V2MoO8 (Cmm2)
functional: WC
hole mass (harmonic mean over directions): 1.973 m_e

PbZn2SeTe2 (P3m1)
functional: DFT-r2SCAN
volume: 31 Å³ per atom